Computed values

Formula	Symmetry	Case	Functional	Remark	Result
an isolated pair of neutral Na and Rb atoms	-	lowest electronic state found, spin-unrestricted	scalar-relativistic r²SCAN	-	expectation value of S² at a separation of 0.5 Å 1.00; expectation value of S² at a separation of 0.6 Å 1.00; expectation value of S² at a separation of 0.7 Å 2.00; expectation value of S² at a separation of 0.8 Å 2.00; expectation value of S² at a separation of 0.9 Å 0.00; expectation value of S² at a separation of 1 Å 0.00
CH2CC* + O* → CHCC* + OH* step on the (10-15) surface of Ru	-	-	harmonic transition-state theory on RPBE//rev-vdW-DF2	a much lower path may exist	log10 of the forward rate constant in site⁻¹ s⁻¹ at 200 °C and unit coverages -7.2; log10 of the forward rate constant in site⁻¹ s⁻¹ at 300 °C and unit coverages -3.7; log10 of the forward rate constant in site⁻¹ s⁻¹ at 400 °C and unit coverages -1.1; log10 of the reverse rate constant in s⁻¹ at 300 °C, per site at unit coverages 0.3
regular In–O bond near the interface between amorphous In3GaZn2O8 and amorphous Al2O3 on top of it	-	1.7 Å into the amorphous In3GaZn2O8 from interface 1, total charge 0, reaction: In-O + H2 → In-H + H-O	r²SCAN+rVV10	one path at one site in one model; may include a change elsewhere in the stack; the end is hardly a minimum; not checked against measurements	back-reaction barrier, Eb,rev 0.01 eV; reaction energy (negative = exothermic) 0.50 eV
the reaction HCOOH* + F* → HCOO* + HF* on Mo(321)	-	-	r²SCAN+rVV10//rev-vdW-DF2	the same calculation in rev-vdW-DF2 missed its lab check; the top lies below the separated reactants or products	activation barrier from reactants adsorbed at infinite separation 0.86 eV
clean Ta(110)	-	ordered monolayer of the carboxylic acid C9H18O2 (R-COOH → RCOO* + ½ H2, R = octyl), molecules packed at 5.21 per nm², 2 to a cell	rev-vdW-DF2	this kind of calculation missed its lab check; such changes were mostly too negative; a carboxylate has bent over, and binds through its carbon too	ΔWF upon coating -1.61 eV
non-crystalline HfO2 with 6.7 surface OH groups per square nanometer	-	reaction FC6H4NH2 → FC6H4NH2* (which only swaps a proton with the surface), simulation cell cross-section 1.19 nm²	HSE06-D3(BJ)//r²SCAN+rVV10	r2SCAN+rVV10 missed its lab check on barriers; a lower path may exist; one patch of a glass that a learned potential made; the saddle may be that of another motion; the step only swaps a proton, and leaves the molecule whole	activation barrier from the adsorbed state 1.18 eV; apparent barrier (transition state vs. separated reactants) -0.36 eV
vertical heterostructure of one WSe2 monolayer on one polar α-In2Se3-type Ga2Se3 monolayer	-	2×2 on √3×√3 cells, rotated by 30°, the polar layer strained to fit, as the polar layer's dipole switches from away from WSe2 to toward it	optB86b-vdW	not checked against measurements	energy change per unit area 1.08 meV/Å^2; variation of the valence band offset (VBO), taken as the edge of WSe2 minus that of the polar layer -0.980 eV; change in the average electrostatic potential at the WSe2 atoms relative to that at the polar-layer atoms 0.966 V
diamond cubic elemental silicon	-	interstitial carbon (C_{i}), neutral defects at 1e20 cm⁻³	PBEsol (partly with r²SCAN force constants) + T-matrix and Boltzmann transport	the same calculation in r2SCAN missed its lab check; rough, as its electronic state depends on the k-points; rough, as it relaxed to another structure than r2SCAN's; that move may be an artifact of one k-point; rough, as its distortion may be an artifact of one k-point	average defect scattering rate of 1 THz phonons from the force-constant difference alone 1.6 ns⁻¹; average defect scattering rate of 1.5 THz phonons from the force-constant difference alone 19 ns⁻¹; average defect scattering rate of 2 THz phonons from the force-constant difference alone 250 ns⁻¹; average defect scattering rate of 3 THz phonons from the force-constant difference alone 160 ns⁻¹; average defect scattering rate of 4 THz phonons from the force-constant difference alone 110 ns⁻¹; average defect scattering rate of 6 THz phonons from the force-constant difference alone 100 ns⁻¹
a regular O atom near the interface of HfO2/SiO2 on Si(001)	-	1.3 Å into the amorphous SiO2 from interface 1, the upper (001) face of Si against SiO2, total charge +1, reaction: H in a bond of the channel → H on the interface's O	HSE06 + transition-state theory with a kT/h prefactor	one path at one site in one model; not checked against measurements	zero-point-corrected log10 of the reverse reaction rate in s⁻¹ at 125 °C -3.3; zero-point-corrected log10 of the reverse reaction rate in s⁻¹ at 400 °C 3.5
gaseous AlBr3(NCMe)⁻	-	doublet, anion of: (acetonitrile)tribromoaluminium	ωB97X-D3(BJ)	-	E_ZPE 1.339 eV
hydrogenated a-SiCN containing 39 atom % H (Si36N22C28H54 supercell)	-	reaction Si-C + NH3 → Si-NH2 + H-C of one molecule with one Si-C bond, attack at the Si of one SiN2C2 unit, 1.92 Å bond picked for low saddle-point energy, leaving C attached to 1 H and 3 Si at 93°, 102° and 146° to this bond	r²SCAN on r²SCAN+rVV10 geometries	barely checked against measurements; the glass is a bond-switching model; probably about 0.2 eV too low, to judge by coupled cluster on molecules	barrier height ΔE‡ relative to the infinitely separated molecule and glass 1.00 eV; energy barrier relative to the most stable pre-reaction complex at the bond 1.26 eV
a-InGaZnO4 at a low density of 5.24 g/cm³	-	Zn atom (neighbours O at 1.94 and 1.96 Å; H at 1.75 Å; nearest metal Ga at 2.56 Å; 1.34 Å from the defect) at an O vacancy holding one H (charge -1; as H on metal; the missing O was bonded to 1 Ga and 2 Zn; nearest metals Zn at 1.3 Å, Zn at 1.6 Å, Ga at 1.7 Å, In at 3.1 Å and Zn at 3.5 Å)	r²SCAN ΔSCF	not checked against measurements; a learned potential made the glass; metals trap two of the electrons, and in HSE06 such forms are almost never as stable as charge +1; without the cell's charged background, about 0.2 eV higher per unit of positive charge	core-electron binding energy shift ΔCEBE of Zn 2p from the Zn mean in the defect-free film 0.07 eV
(552) boundary between β-Sn grains tilted symmetrically about [1-10]	-	-	DFT (r2SCAN)	not checked against measurements	bulk W_sep on the GB planes 1.09 J/m^2
gas-phase reaction ReO3(NH2) → ReO3 + NH2	-	-	a collision-limit estimate on ωB97M-V//PBE0-D3(BJ)	not checked against measurements	log10 of the upper limit to the high-pressure-limit rate constant (s⁻¹) at 200 °C -23.6; log10 of the upper limit to the high-pressure-limit rate constant (s⁻¹) at 300 °C -16.4; log10 of the upper limit to the high-pressure-limit rate constant (s⁻¹) at 400 °C -11.3
3C-SiC	F-43m	Ru on C's site, neutral, 1e20 defects/cm³	HSE06 (partly with r²SCAN force constants) + T-matrix and Boltzmann transport	the same calculation in r2SCAN missed its lab check; from a small supercell, whose images affect the defect strongly	average defect scattering rate of 2 THz phonons from the force-constant difference alone 0.18 ns⁻¹; average defect scattering rate of 3 THz phonons from the force-constant difference alone 1.0 ns⁻¹; average defect scattering rate of 4 THz phonons from the force-constant difference alone 4.7 ns⁻¹; average defect scattering rate of 6 THz phonons from the force-constant difference alone 100 ns⁻¹; average defect scattering rate of 8 THz phonons from the force-constant difference alone 140 ns⁻¹; average defect scattering rate of 12 THz phonons from the force-constant difference alone 110 ns⁻¹
reaction Mo((CH3)3CN)(N(CH3)2)* → Mo(N(CH3)2)* + (CH3)3CN* on Si-terminated hexagonal MoSi2(10-11)	-	-	RPBE//rev-vdW-DF2	this method puts whole depositions too far uphill	ΔE_rxn (species adsorbed separately) -0.93 eV
P–Bi pair (neutral atoms, isolated)	-	energy: CM frame, scattering: classical, potential: repulsive part, state: lowest found	scalar-relativistic CCSD(T)	not checked against measurements	elastic momentum-transfer cross section Qm at 100 eV 4.53 Å²; elastic momentum-transfer cross section Qm at 300 eV 2.75 Å²; elastic momentum-transfer cross section Qm at 1000 eV 1.47 Å²
Y2Ni2Ga	Immm	r²SCAN geometry, a < b < c setting	r²SCAN + Boltzmann transport with a constant mean free path	this method missed its lab check; a component's sign depends on the scattering that is assumed; so anisotropic that a polycrystal's value can lie far from the mean	ordinary low-field Hall coefficient RH for B ∥ a at 295 K (negative for electrons) 0.188 ×10⁻¹⁰ m³/C; ordinary Hall coefficient for B ∥ b and ωcτ ≪ 1 at 295 K (RH < 0 for electrons) 3.47 ×10⁻¹⁰ m³/C; low-field ordinary RH (295 K, H ∥ c) 4.66 ×10⁻¹⁰ m³/C; ordinary RH at 295 K (low-field limit, directional average, negative if electron-like) 2.77 ×10⁻¹⁰ m³/C
bare RuAl(110) surface	-	Co atom (bonded to 6 C, and to 2 Al and 2 Ru of the surface) of intact adsorbed CoCp2, coverage 1.00 × 10¹⁴ cm⁻²	r²SCAN ΔSCF on r²SCAN+rVV10 geometries	its lab check passed, but had no case like this; partly dissociated, with a bond stretched by over 18%; its calibration, in a metal, may not carry over; at best metastable, as a reacted form is lower; less sure for a transition metal in a compound	BE(Co 2p3/2) relative to the Fermi edge with single-line experimental calibration 778.60 eV
polar orthorhombic (Pca21) Hf0.5Zr0.5O2 with Ba on 3.12% of the cation sites and compensating vacancies on 1.56% of the O sites	-	(001) film at -3% biaxial strain, one quasi-random Zr16Hf15BaO63 cell, single domain, axis 1 the long one and 3 along the polarization as counted from fluorite	r²SCAN+rVV10	not checked against measurements	31 component of the piezoelectric stress tensor e -0.64 C/m2; 32 component of the piezoelectric stress tensor e -2.00 C/m2; 15 component of the piezoelectric stress tensor e 0.00 C/m2; 24 component of the piezoelectric stress tensor e 0.79 C/m2
non-crystalline TiO2 with 4.1 surface OH groups per square nanometer	-	reaction [C4H11O3P]* + Ru(tmm)(CO)3 → [C4H11O3P]Ru(tmm)(CO)2* + CO (Ru(tmm)(CO)3 = tricarbonyl(trimethylenemethane)ruthenium) at a full inhibitor layer of butylphosphonic acid (bound by BuPO3H2 + OH* → PC4H10O3* + H2O; 3.4 per nm²), simulation cell cross-section 1.46 nm²	rev-vdW-DF2//r²SCAN+rVV10	not checked against measurements; one patch of a glass that a learned potential made	energy of the adsorbed products relative to the separated reactants 0.76 eV
a fault with a vector of about [0 -0.15 0.33], which began as the W-rich antiphase boundary on (0 0 1) with displacement vector 1/3[0 0 1] in C11b WSi2	-	-	PBEsol+SOC + Landauer transport	the same calculation in r2SCAN missed its lab check on pure metals' clean boundaries; it slid to another displacement vector as it relaxed; sensitive to the cell, as the crystal has few channels	specific resistance 8.30 fΩ m²; average reflection probability R 55.0 %; Landauer–Büttiker conductance per unit area 0.06623 ×10¹⁵ S/m²
am-In2O3	-	In atom (bonded to 4 O; to 5 O without the defect; 2.19 Å from the defect) at an O vacancy holding one H (charge -1; as H on metal; the missing O was bonded to 3 In; nearest metals In at 1.8 Å, In at 1.9 Å, In at 2.2 Å, In at 3.5 Å and In at 3.5 Å)	LAK on r²SCAN geometries	such values missed their lab check, which had only other elements; a learned potential made the glass; it may ionize in a larger cell; metals trap two of the electrons, and in HSE06 such forms are almost never as stable as charge +1	C_Q(¹¹⁵In) -365 MHz
rhombohedral yttrium oxide fluoride	-	interstitial arsenic (As_{i}), chemical potentials referenced to the elemental phases	hybrid DFT (HSE06)	a lower state may be missing; the guest may have taken a host atom's site; not checked against measurements	E_form (EF at midgap) 6.29 eV; equilibrium charge state for a mid-gap Fermi level 3 e; charge-state +3 formation energy (EF at the VB maximum) -3.66 eV; charge-state -3 formation energy (EF at the VB maximum) 19.56 eV